At the DD-PBE0 on HSE06 geometries level, a tantalum interstitial defect in Si (silicon) (charge +2, spin 3/2, about Td symmetry, nucleus: Si with 4 Si at 2.35 to 2.36 Å, 9.73 Å from the atom with the most spin, mean of 12 alike) (remark: sensitive to the k-mesh) shows a Voronoi spin population of the atom of 0.004 electrons.